Calculated properties

Ca2 Sr1 Zn4 (No. 71) was studied in LDA, where its volume equals 23.5 Å3/atom.

Within r2SCAN, CuInSeS (Cc) is found to have a volume of 22.8 Å3/atom.

Ge1 Sc1 Te4 (No. 2) was studied in r2SCAN+D4, where its volume equals 34.9 Å3/atom.

C2 Hf3 O1 (No. 12) was studied in PBEsol, where its volume equals 12.1 Å3/atom.

InSe3 (P2/c) was studied in HSE06, where its volume equals 35.7 Å3/atom.

Li2ThTe3 (C2/m) was studied in HSEsol, where its volume equals 28.5 Å3/atom.

Dy1 O1 Si1 (No. 166) was studied in r2SCAN+rVV10, where its volume equals 17.0 Å3/atom.

vanadium aluminum carbide MAX phase (No. 194) was studied in r2SCAN, where its volume equals 11.8 Å3/atom.